According to r²SCAN, AgMg2AlTe4 (I-42m) has a density of 4.46 g cm⁻³, an energy above the convex hull of competing phases of 5 meV/atom and an E_coh per atom of 3.11 eV per atom.
According to r2SCAN+rVV10, triclinic Na5P3O10·6H2O (P-1) has a self-trapped hole (STH) level above Ev of 2.67 eV and a STH binding energy of 1.167 eV.
According to r²SCAN, a single titanium impurity atom in rhombohedral TaV2C2 (R-3m) has a solution enthalpy ΔH_sol of titanium of -1.43 eV, a Ti solution enthalpy at saturation of -0.32 eV and a ΔV per Ti atom of -2.4 Å³.
According to r²SCAN, half-Heusler NbIrGe has a density of 11.08 g cm⁻³, an energy above the convex hull of competing phases of -203 meV/atom and an E_coh per atom of 6.52 eV per atom.
At the r²SCAN level, orthorhombic BaAg (Pnma) shows a mean energy for a set of vacant lattice sites of 0.96 eV.
According to r²SCAN, zircon-type scandium arsenate has a frequency of the most intense infrared-active mode of 787 1/cm, a band strength A of the most intense infrared absorption of 1844 km/mol per formula unit, a volume-normalized sum of all IR mode intensities of 72.75 km/mol per Å³, a ratio of strongest-line to total infrared intensity (I_max/I_tot) of 37 % and a highest Γ-point phonon frequency without LO–TO splitting of 912 1/cm.
At the the study of a defect (r2SCAN+rVV10, against HSE06's band edges) level, the Ni interstitial in orthorhombic InSiAs (Imm2) shows a defect formation energy E_f (EF at midgap, most favorable chemical potentials) of 1.94 eV and a ΔEf of the interstitial (EF at mid-gap, μ of the pure element) of 0.85 eV.
According to r2SCAN+rVV10, the (10-1) monoclinic K3Ca2SbO6 surface (C2/m) has an electron affinity Eea calculated with a semilocal XC functional of 0.81 eV and an ionisation potential from a semi-local functional of 4.31 eV.
According to r2SCAN+rVV10, the (010) triclinic Cu2InAlSe2S2 surface (P1) has a surface formation energy of 0.6 J/m2.
According to r2SCAN+U, the (001) surface of Ca2CrO4 (Pbca) has a surface formation energy of 0.9 J/m2.
At the r²SCAN level, monoclinic Hf2CoSi2 (C2/m) shows a mean atomic volume of 15 A^3/atom.
At the HSE06 with spin-orbit coupling level, trigonal SrMg2Bi2 (P-3m1) shows an offset of the lowest direct bandgap above the fundamental bandgap (HSE06 hybrid functional with spin–orbit interaction) of 0.00 eV and a HSE06 energy gap without minus with spin-orbit interaction of 0.65 eV.
According to r²SCAN, the (150) orthorhombic Ca2Pt4Zn3 surface (Cmce) has a surface formation energy of 1.2 J/m2.
According to r2SCAN+rVV10, monoclinic Rb2(SeH)I (P2_1/m) has a bulk modulus B0 of 12 GPa.
At the r2SCAN+rVV10 level, monoclinic CCPS (P2_1/c) shows a theoretical bandgap energy of 1.5 eV.
According to r2SCAN+rVV10, the (023) orthorhombic Sc4AsS2 surface (Cmcm) has a work function of 3.4 eV.